Relaxed structures from a DFT study of interstitial V at the perfect screw dislocation in Si (Fd-3m)

They can include metastable forms and reference structures, such as a clean host or a free molecule. Learned potentials proposed many of the starting structures, and made any amorphous part.

The defect in the dipole's cell (Si576V, net moment 1 μB), relaxed in r2SCAN:
577
Lattice="20.3435 -18.8596 1.9249 19.8426 18.8596 -1.9245 0 0 15.3992" pbc="T T T"
Si 28.888 9.805 -0.949
Si 13.28 8.975 -0.697
Si 26.655 9.06 -0.733
Si 13.276 6.618 -0.628
Si 15.502 9.774 -0.556
Si 24.412 13.009 -0.573
Si 17.76 5.874 -0.46
Si 24.433 5.918 -0.522
Si 19.972 9.038 -0.492
Si 22.193 9.843 -0.531
Si 15.503 12.132 -0.527
Si 22.189 12.202 -0.483
Si 19.978 6.681 -0.446
Si 17.722 12.933 -0.447
Si 17.786 3.52 -0.317
Si 17.706 15.288 -0.317
Si 19.917 16.104 -0.293
Si 13.568 -0.456 0.049
Si 26.69 -0.363 0.04
Si 15.731 0.362 -0.027
Si 39.066 0.386 0.005
Si 19.856 18.456 -0.048
Si 5.6 0.442 0.08
Si 24.648 -3.502 0.397
Si 13.502 -2.815 0.361
Si 28.79 0.544 0.436
Si 5.489 2.787 0.357
Si 34.518 3.487 0.381
Si 26.868 -2.689 0.538
Si 32.299 2.679 0.514
Si 11.317 -3.707 0.644
Si 7.72 3.514 0.606
Si 11.304 -6.027 0.72
Si 7.712 5.89 0.701
Si 29.147 -6.644 0.827
Si 30.004 6.665 0.859
Si 30.014 9.023 0.932
Si 9.053 -6.694 1.046
Si 9.925 6.661 1.045
Si 9.924 9.028 0.962
Si 31.349 -5.833 1.151
Si 31.336 -3.435 1.208
Si 27.746 6.015 1.195
Si 12.155 9.787 1.174
Si 25.543 9.846 1.24
Si 12.203 2.678 1.349
Si 27.652 3.704 1.319
Si 14.406 5.846 1.342
Si 25.544 12.211 1.3
Si 6.765 -2.666 1.379
Si 16.63 6.643 1.438
Si 23.318 6.705 1.412
Si 16.626 8.999 1.384
Si 23.315 9.062 1.377
Si 18.846 9.804 1.432
Si 14.379 12.918 1.382
Si 4.546 -3.488 1.5
Si 33.585 -2.78 1.514
Si 14.422 3.488 1.492
Si 21.099 5.901 1.487
Si 18.84 12.159 1.471
Si 21.058 12.966 1.464
Si 10.286 -0.552 1.603
Si 18.907 2.733 1.643
Si 25.503 2.791 1.58
Si 21.116 3.545 1.625
Si 21.033 15.32 1.602
Si 33.52 -0.438 1.828
Si 23.328 -0.384 1.929
Si 2.202 0.416 1.905
Si 12.404 0.353 1.883
Si 18.984 0.383 1.906
Si 25.491 0.431 1.862
Si 35.731 0.366 1.921
Si 16.777 -0.433 1.956
Si 6.68 -0.34 2.026
Si 19.169 -16.123 2.182
Si 21.377 -15.305 2.202
Si 21.276 -3.542 2.209
Si 16.828 -2.787 2.187
Si 21.35 -12.95 2.332
Si 19.087 -6.701 2.338
Si 21.305 -5.895 2.348
Si 14.617 -3.594 2.291
Si 23.485 -2.725 2.256
Si 35.656 2.71 2.254
Si 4.366 3.575 2.284
Si 16.885 -12.216 2.373
Si 23.568 -12.146 2.407
Si 16.876 -9.86 2.424
Si 23.567 -9.788 2.439
Si 19.097 -9.056 2.38
Si 14.628 -5.949 2.421
Si 14.663 -13.018 2.467
Si 25.79 -6.623 2.512
Si 10.154 -2.777 2.512
Si 12.407 -9.099 2.625
Si 25.786 -8.978 2.575
Si 12.414 -6.749 2.631
Si 28.04 -3.484 2.578
Si 31.152 3.486 2.559
Si 28.026 -5.852 2.697
Si 8.815 2.869 2.652
Si 31.146 5.847 2.707
Si 8.713 0.563 2.93
Si 28.762 0.573 2.901
Si 28.887 9.829 2.909
Si 7.934 -5.872 3.038
Si 11.057 5.853 3.038
Si 32.498 -6.713 3.077
Si 28.892 2.885 3.106
Si 13.273 9.006 3.149
Si 7.947 -3.502 3.155
Si 30.251 -2.747 3.195
Si 11.062 3.486 3.181
Si 13.28 6.642 3.222
Si 26.644 6.737 3.17
Si 26.652 9.088 3.154
Si 24.426 5.937 3.342
Si 15.504 9.776 3.29
Si 22.19 9.837 3.316
Si 15.5 12.13 3.314
Si 24.41 12.996 3.266
Si 34.712 -3.587 3.427
Si 17.753 5.868 3.388
Si 19.973 6.676 3.401
Si 19.968 9.032 3.356
Si 22.187 12.194 3.364
Si 17.718 12.937 3.401
Si 36.927 -2.784 3.544
Si 3.399 -2.72 3.482
Si 15.559 2.699 3.476
Si 17.775 3.512 3.53
Si 24.411 3.584 3.491
Si 17.698 15.292 3.529
Si 22.213 2.768 3.583
Si 19.91 16.105 3.559
Si 3.247 -0.379 3.818
Si 36.898 -0.431 3.787
Si 26.736 -0.338 3.755
Si 15.603 0.356 3.831
Si 22.276 0.417 3.838
Si 39.099 0.385 3.837
Si 19.848 18.455 3.828
Si 13.378 -0.461 3.931
Si 20.091 -0.405 3.863
Si 5.411 0.435 3.898
Si 32.503 0.364 3.853
Si 22.501 -16.094 4.1
Si 18.032 -15.342 4.134
Si 17.947 -3.572 4.127
Si 20.157 -2.757 4.105
Si 30.383 -0.54 4.147
Si 24.631 -3.489 4.242
Si 13.489 -2.806 4.21
Si 5.478 2.794 4.208
Si 34.521 3.487 4.244
Si 18.01 -12.987 4.276
Si 24.689 -12.93 4.334
Si 20.229 -12.179 4.266
Si 20.22 -9.822 4.308
Si 22.442 -9.018 4.349
Si 15.753 -6.73 4.334
Si 22.435 -6.659 4.298
Si 17.97 -5.926 4.257
Si 13.535 -12.244 4.438
Si 15.755 -9.086 4.365
Si 24.657 -5.85 4.393
Si 26.849 -2.667 4.359
Si 32.298 2.685 4.391
Si 26.911 -12.147 4.504
Si 13.536 -9.892 4.503
Si 26.91 -9.792 4.516
Si 11.258 -3.53 4.459
Si 7.661 3.685 4.493
Si 11.265 -5.905 4.557
Si 7.67 6.004 4.567
Si 29.145 -6.682 4.683
Si 30.015 6.654 4.699
Si 29.139 -9.04 4.76
Si 9.928 9.025 4.815
Si 30.018 9.015 4.773
Si 9.049 -6.669 4.908
Si 9.921 6.668 4.892
Si 31.397 -6.013 5.001
Si 27.79 5.912 5.042
Si 31.411 -3.693 5.059
Si 27.79 3.549 5.129
Si 12.159 9.772 5.056
Si 25.524 9.88 5.098
Si 6.776 -2.7 5.201
Si 12.212 2.65 5.228
Si 14.404 5.839 5.19
Si 16.624 9 5.234
Si 23.307 9.071 5.232
Si 25.528 12.231 5.16
Si 14.388 12.896 5.235
Si 4.554 -3.506 5.337
Si 14.43 3.474 5.347
Si 21.089 5.908 5.34
Si 16.629 6.641 5.29
Si 23.306 6.715 5.268
Si 18.847 9.804 5.281
Si 18.843 12.161 5.318
Si 21.064 12.969 5.312
Si 33.6 -2.817 5.36
Si 25.567 2.794 5.397
Si 21.043 15.326 5.447
Si 8.693 0.532 5.452
Si 18.893 2.736 5.495
Si 21.099 3.554 5.482
Si 33.67 -0.46 5.674
Si 6.575 -0.374 5.732
Si 18.96 0.384 5.735
Si 25.649 0.447 5.678
Si 16.772 -0.435 5.761
Si 23.436 -0.372 5.772
Si 2.208 0.413 5.805
Si 35.835 0.357 5.762
Si 12.301 0.323 5.878
Si 19.169 -16.125 6.019
Si 21.381 -15.314 6.045
Si 16.821 -2.786 6.028
Si 14.612 -3.597 6.137
Si 21.283 -3.532 6.064
Si 23.497 -2.716 6.113
Si 35.681 2.697 6.097
Si 4.363 3.573 6.137
Si 21.355 -12.958 6.18
Si 16.883 -12.213 6.225
Si 19.098 -9.052 6.233
Si 19.09 -6.696 6.192
Si 21.309 -5.888 6.2
Si 14.662 -13.016 6.325
Si 23.573 -12.155 6.257
Si 16.877 -9.857 6.276
Si 23.564 -9.799 6.288
Si 14.629 -5.951 6.262
Si 12.406 -9.092 6.448
Si 25.791 -9.016 6.419
Si 12.407 -6.735 6.435
Si 25.782 -6.654 6.354
Si 28 -3.506 6.393
Si 8.823 2.756 6.361
Si 31.13 3.48 6.435
Si 28.007 -5.872 6.538
Si 10.165 -2.885 6.506
Si 30.361 -0.579 6.646
Si 31.138 5.847 6.563
Si 10.267 -0.579 6.782
Si 28.892 9.807 6.756
Si 7.918 -5.866 6.901
Si 30.249 -2.888 6.901
Si 11.041 5.849 6.884
Si 32.506 -6.737 6.981
Si 7.918 -3.5 7.037
Si 11.029 3.48 7.005
Si 26.644 6.737 6.97
Si 13.281 8.973 7.007
Si 26.652 9.082 6.977
Si 28.908 2.798 7.055
Si 13.276 6.616 7.073
Si 15.503 9.771 7.145
Si 24.411 13.009 7.132
Si 17.758 5.877 7.242
Si 24.431 5.933 7.181
Si 19.969 9.04 7.211
Si 22.191 9.846 7.173
Si 15.504 12.128 7.173
Si 22.187 12.203 7.219
Si 34.722 -3.617 7.271
Si 3.418 -2.723 7.324
Si 15.574 2.708 7.337
Si 24.446 3.579 7.316
Si 19.976 6.684 7.258
Si 17.723 12.93 7.252
Si 36.927 -2.793 7.401
Si 22.233 2.769 7.416
Si 17.783 3.523 7.389
Si 17.707 15.285 7.379
Si 19.917 16.102 7.405
Si 32.4 0.302 7.541
Si 22.271 0.416 7.647
Si 3.38 -0.378 7.68
Si 20.069 -0.403 7.692
Si 26.646 -0.369 7.702
Si 36.887 -0.444 7.669
Si 15.731 0.365 7.675
Si 39.074 0.381 7.702
Si 19.857 18.454 7.652
Si 13.568 -0.454 7.751
Si 5.603 0.44 7.781
Si 28.759 0.579 7.904
Si 22.497 -16.093 7.956
Si 18.047 -15.341 7.978
Si 17.939 -3.566 7.975
Si 20.149 -2.754 7.952
Si 18.014 -12.988 8.122
Si 20.232 -12.181 8.112
Si 22.435 -6.664 8.148
Si 17.963 -5.923 8.107
Si 24.637 -3.505 8.092
Si 13.503 -2.814 8.062
Si 5.489 2.786 8.057
Si 34.529 3.461 8.079
Si 24.691 -12.931 8.193
Si 20.222 -9.825 8.156
Si 15.751 -9.085 8.217
Si 22.443 -9.021 8.197
Si 15.744 -6.727 8.185
Si 24.657 -5.864 8.239
Si 26.857 -2.695 8.223
Si 32.315 2.617 8.199
Si 13.526 -12.233 8.29
Si 11.318 -3.705 8.346
Si 7.72 3.511 8.307
Si 26.905 -12.13 8.403
Si 13.523 -9.869 8.351
Si 26.906 -9.78 8.394
Si 11.306 -6.024 8.422
Si 7.711 5.887 8.402
Si 29.14 -6.678 8.529
Si 29.142 -9.039 8.612
Si 30.024 6.65 8.566
Si 30.024 9.014 8.633
Si 9.925 6.657 8.748
Si 9.924 9.022 8.668
Si 9.055 -6.692 8.751
Si 31.362 -5.929 8.861
Si 31.363 -3.566 8.916
Si 27.732 3.705 8.926
Si 27.761 6.022 8.883
Si 12.158 9.771 8.89
Si 14.405 5.849 9.046
Si 25.544 9.846 8.952
Si 25.544 12.212 9.008
Si 6.764 -2.666 9.081
Si 12.201 2.679 9.051
Si 16.628 6.646 9.141
Si 23.319 6.708 9.118
Si 16.623 9.002 9.089
Si 23.315 9.065 9.081
Si 18.844 9.806 9.134
Si 14.383 12.91 9.087
Si 4.546 -3.488 9.203
Si 33.598 -2.854 9.191
Si 14.419 3.489 9.195
Si 21.1 5.903 9.19
Si 18.838 12.161 9.174
Si 21.056 12.967 9.167
Si 10.285 -0.551 9.304
Si 18.913 2.735 9.345
Si 25.554 2.795 9.25
Si 21.125 3.547 9.329
Si 21.031 15.321 9.304
Si 33.508 -0.526 9.437
Si 25.493 0.438 9.545
Si 23.329 -0.38 9.623
Si 35.717 0.338 9.596
Si 2.203 0.416 9.605
Si 12.403 0.354 9.584
Si 18.983 0.384 9.614
Si 16.777 -0.432 9.66
Si 6.68 -0.34 9.729
Si 19.175 -16.127 9.866
Si 21.381 -15.307 9.895
Si 21.275 -3.541 9.909
Si 16.829 -2.786 9.888
Si 35.69 2.687 9.931
Si 21.349 -12.952 10.031
Si 19.086 -6.703 10.039
Si 21.305 -5.895 10.049
Si 14.617 -3.593 9.992
Si 23.485 -2.723 9.954
Si 4.366 3.576 9.983
Si 16.88 -12.226 10.072
Si 23.567 -12.149 10.107
Si 16.873 -9.867 10.124
Si 23.564 -9.791 10.139
Si 19.095 -9.06 10.081
Si 14.63 -5.949 10.122
Si 14.657 -13.035 10.164
Si 25.784 -6.632 10.21
Si 10.154 -2.776 10.213
Si 31.173 3.434 10.229
Si 12.413 -9.098 10.327
Si 25.783 -8.986 10.275
Si 12.415 -6.748 10.333
Si 28.012 -3.512 10.262
Si 28.021 -5.875 10.394
Si 28.761 0.528 10.372
Si 8.813 2.869 10.354
Si 31.153 5.812 10.424
Si 8.712 0.563 10.632
Si 28.892 9.82 10.608
Si 7.934 -5.87 10.74
Si 11.057 5.853 10.742
Si 32.505 -6.735 10.805
Si 28.871 2.862 10.761
Si 7.946 -3.501 10.857
Si 30.242 -2.858 10.854
Si 11.059 3.486 10.884
Si 13.28 6.641 10.93
Si 26.661 6.702 10.878
Si 13.274 9.005 10.864
Si 26.662 9.064 10.856
Si 24.435 5.928 11.041
Si 15.502 9.782 10.997
Si 22.189 9.837 11.019
Si 15.498 12.138 11.026
Si 24.408 12.998 10.969
Si 34.719 -3.596 11.135
Si 17.753 5.868 11.089
Si 19.972 6.676 11.102
Si 19.968 9.033 11.057
Si 22.186 12.195 11.065
Si 17.717 12.94 11.106
Si 36.932 -2.79 11.243
Si 3.396 -2.718 11.183
Si 15.56 2.698 11.176
Si 17.776 3.512 11.23
Si 24.456 3.575 11.181
Si 17.697 15.296 11.236
Si 22.244 2.764 11.276
Si 19.908 16.107 11.262
Si 26.774 -0.348 11.399
Si 3.245 -0.378 11.521
Si 36.883 -0.438 11.481
Si 32.582 0.278 11.462
Si 15.601 0.355 11.533
Si 22.296 0.414 11.543
Si 39.089 0.382 11.532
Si 19.838 18.457 11.528
Si 30.382 -0.63 11.575
Si 13.377 -0.461 11.633
Si 20.104 -0.405 11.565
Si 5.41 0.437 11.599
Si 22.501 -16.094 11.797
Si 18.056 -15.351 11.822
Si 17.949 -3.573 11.828
Si 20.161 -2.757 11.806
Si 24.635 -3.484 11.938
Si 13.488 -2.807 11.91
Si 32.487 2.58 11.948
Si 5.476 2.796 11.909
Si 34.626 3.489 11.933
Si 18.009 -12.994 11.974
Si 24.69 -12.929 12.034
Si 20.229 -12.182 11.966
Si 20.221 -9.824 12.008
Si 22.443 -9.016 12.049
Si 15.752 -6.734 12.034
Si 22.438 -6.657 11.998
Si 17.97 -5.929 11.958
Si 13.535 -12.261 12.139
Si 15.753 -9.093 12.066
Si 24.661 -5.846 12.092
Si 26.858 -2.667 12.055
Si 26.912 -12.145 12.205
Si 13.534 -9.903 12.205
Si 26.912 -9.788 12.218
Si 11.257 -3.531 12.16
Si 7.659 3.688 12.194
Si 11.264 -5.907 12.257
Si 7.671 6.008 12.267
Si 29.146 -6.673 12.389
V 30.338 1.653 12.378
Si 30.021 6.636 12.404
Si 29.141 -9.033 12.463
Si 9.928 9.034 12.519
Si 30.016 9.002 12.47
Si 9.049 -6.675 12.606
Si 9.922 6.674 12.593
Si 31.393 -5.989 12.713
Si 27.816 5.846 12.743
Si 31.413 -3.66 12.782
Si 12.154 9.793 12.762
Si 25.529 9.868 12.794
Si 6.774 -2.698 12.9
Si 12.212 2.649 12.928
Si 27.816 3.455 12.886
Si 14.405 5.836 12.892
Si 16.625 9 12.936
Si 23.31 9.064 12.929
Si 25.53 12.223 12.857
Si 14.382 12.919 12.946
Si 4.552 -3.504 13.039
Si 14.43 3.472 13.047
Si 21.092 5.904 13.037
Si 16.628 6.641 12.99
Si 23.31 6.706 12.966
Si 18.847 9.805 12.981
Si 18.843 12.162 13.02
Si 21.063 12.971 13.013
Si 33.611 -2.807 13.066
Si 25.575 2.766 13.108
Si 21.042 15.328 13.148
Si 8.692 0.533 13.153
Si 18.901 2.733 13.188
Si 21.111 3.549 13.171
Si 33.65 -0.454 13.404
Si 6.574 -0.373 13.432
Si 18.966 0.381 13.434
Si 25.714 0.427 13.375
Si 16.776 -0.438 13.46
Si 23.477 -0.378 13.469
Si 35.825 0.349 13.461
Si 2.201 0.416 13.504
Si 12.299 0.323 13.578
Si 19.175 -16.128 13.72
Si 21.385 -15.313 13.744
Si 16.821 -2.789 13.727
Si 14.612 -3.6 13.836
Si 21.289 -3.532 13.764
Si 23.507 -2.719 13.815
Si 35.698 2.688 13.824
Si 4.362 3.578 13.839
Si 21.358 -12.955 13.879
Si 16.885 -12.219 13.926
Si 19.097 -9.054 13.934
Si 19.091 -6.697 13.892
Si 21.311 -5.888 13.901
Si 14.658 -13.016 14.033
Si 23.577 -12.148 13.956
Si 16.876 -9.861 13.977
Si 23.572 -9.789 13.988
Si 14.627 -5.955 13.962
Si 12.402 -9.101 14.148
Si 25.8 -8.997 14.118
Si 12.405 -6.742 14.134
Si 25.799 -6.629 14.055
Si 28.03 -3.443 14.09
Si 8.823 2.756 14.06
Si 28.025 -5.822 14.236
Si 10.163 -2.886 14.205
Si 30.972 3.442 14.197
Si 31.102 5.811 14.276
Si 30.393 -0.294 14.373
Si 30.26 -2.676 14.548
Si 10.266 -0.58 14.482
Si 7.917 -5.867 14.597
Si 11.041 5.85 14.583
Si 32.497 -6.707 14.695
Si 7.916 -3.501 14.734
Si 11.029 3.481 14.704
Si 26.651 6.706 14.663
Si 28.851 2.754 14.929
Si 34.715 -3.587 14.996
Si 3.416 -2.72 15.024
Si 15.577 2.705 15.033
Si 24.436 3.563 15.019
Si 36.926 -2.784 15.109
Si 22.226 2.761 15.112
Si 22.289 0.409 15.34
Si 32.439 0.365 15.311
Si 3.376 -0.376 15.378
Si 20.08 -0.407 15.387
Si 36.877 -0.435 15.379
Si 22.494 -16.09 15.66
Si 18.058 -15.342 15.684
Si 17.939 -3.569 15.673
Si 20.151 -2.758 15.65
Si 18.016 -12.988 15.825
Si 20.234 -12.18 15.812
Si 22.438 -6.662 15.847
Si 17.96 -5.927 15.806
Si 24.693 -12.925 15.893
Si 20.224 -9.824 15.855
Si 15.742 -9.095 15.916
Si 22.445 -9.018 15.897
Si 15.74 -6.735 15.884
Si 24.661 -5.859 15.94
Si 13.498 -12.258 15.998
Si 26.908 -12.12 16.102
Si 13.512 -9.887 16.051
Si 26.912 -9.767 16.093
Si 29.146 -9.014 16.31
